First-principles data

r2SCAN with semicore states gives an In atom (bonded to 6 O at 2.13 to 2.49 Å) in a-In–Ga–Zn–O with cation ratio In:Ga:Zn = 3:1:2 (quenched structure 3, no defects) (remark: such values missed their lab check, which had only other elements; a learned potential made the glass) a QCC C_Q for In-115 of 220 MHz.
r²SCAN predicts that O interstitial near the amorphous HfO<sub>2</sub>/amorphous SiO<sub>2</sub> interface (depth of 0.3 Å in amorphous HfO<sub>2</sub> from interface 2, 2 O neighbor(s) in charge state +2, 1 Hf and 1 Si neighbor(s) in charge state -2, E<sub>F</sub> = E<sub>VBM</sub> of a-HfO<sub>2</sub>, referenced to molecular O<sub>2</sub>) (remark: one site in one model; probably a metastable form; not checked against measurements) has an E<sub>form</sub>(q = +1) of 0.99 eV and an E<sub>form</sub>(q = 0) of 1.03 eV.
LAK on r2SCAN geometries predicts that an O atom (bonded to 2 In, 1 Ga and 1 Zn at 1.85 to 2.22 Å) in amorphous InGaZnO<sub>4</sub> generated with a cooling rate of 3 K/ps (quenched structure 4, no defects) (remark: such values missed their lab check; a learned potential made the glass) has a ¹⁷O C_Q of -2.34 MHz.
r2SCAN-D4//ωB97X-D3(BJ) predicts that the gas-phase dissociative electron attachment e⁻ + GeCl3(dmae) → GeCl2(dmae) + Cl⁻ (dmae: 2-dimethylaminoethoxo) (remark: not checked against measurements) has a thermochemical threshold E<sub>th</sub>(0 K) of -0.12 eV.
HSE06 on r2SCAN geometries gives an O atom (bonded to 3 In and 1 Zn; 3.94 Å from the defect) at interstitial H (charge +1; as a hydroxyl; nearest metals Zn at 2.3 Å, In at 2.6 Å, In at 2.7 Å, In at 2.7 Å and Zn at 3.0 Å) in a-In–Ga–Zn–O with cation ratio In:Ga:Zn = 5:1:3 (remark: such values missed their lab check; a learned potential made the glass) a ¹⁷O C_Q of -2.26 MHz.
RPBE//PBE0-D3(BJ) predicts that the gas-phase reaction Pt(CH3)2(CO)2 → Pt(CH3)(CO)2 + CH3 (remark: not checked against measurements) has a heat of reaction, ΔH, at 298 K of 220.0 kJ mol⁻¹.
ωB97M-V/SMD//B3LYP-D4 gives the second transition state in the aqueous cleavage of the Si-Si bond of SiH(OH)-SiH2 in the ring SiH(OH)(SiH2)4 (a cluster model of amorphous silicon) by HF2⁻ (3 further explicit waters, etchant at 1 mol/L, associative path; at this point: Si-Si breaks) a WBI(Si–Si_leaving) of 0.26, an intrinsic atomic orbital partial charge on the central silicon atom of 1.19 e and a q<sub>IAO</sub>(leaving Si) of -0.30 e.
r2SCAN-D4//ωB97X-D3(BJ) gives O⁺ fragment ion production via e⁻ + ReO<sub>2</sub>(OH) → ReO(OH) + O⁺ + 2e⁻ in the gas phase (remark: not checked against measurements) a thermochemical threshold E<sub>th</sub>(0 K) of 20.89 eV.
transition-state theory on ωB97M-V//r2SCAN+rVV10 predicts that the reaction Si-H* + BuSH → Si-SBu* + H2 (BuSH = butanethiol) on Si<sub>0.5</sub>Ge<sub>0.5</sub>(100)-2×1 surface with one hydrogen atom bonded to each end of every dimer (1.22 nm² supercell, gas pressure 10 Pa) (remark: not checked against measurements; one random arrangement of the alloy) has a log10[k<sub>des</sub>(product) (s⁻¹)] at 250 °C of 12.3.
B2GP-PLYP-D3(BJ)//ωB97X-D3(BJ) gives the gas-phase dissociation MoCp(NO) → Mo(NO) + Cp (remark: not checked against measurements; a ground state's spin is unsure) a bond dissociation energy D_0 of 3.81 eV.
r²SCAN predicts that O interstitial in amorphous In-Ga-Zn-O (In:Ga:Zn = 1:3:6) (site forming a peroxide in charge state 0, one O bonded to Ga (1.88 Å) and Zn (2.04 Å), the other to Ga (1.99 Å) and Zn (2.00 Å)) (remark: a learned potential made the glass; not checked against measurements, and a related check on crystals missed; one site in one model) has a (0/2-) defect level above the top of the valence band of 0.54 eV.
ωB97M-V//ωB97X-D3(BJ) predicts that the gas-phase dissociative ionization e⁻ + HfBr3 → HfBr2 + Br⁺ + 2 e⁻ (remark: not checked against measurements; spin-contaminated) has a thermochemical threshold E<sub>th</sub>(0 K) of 15.99 eV.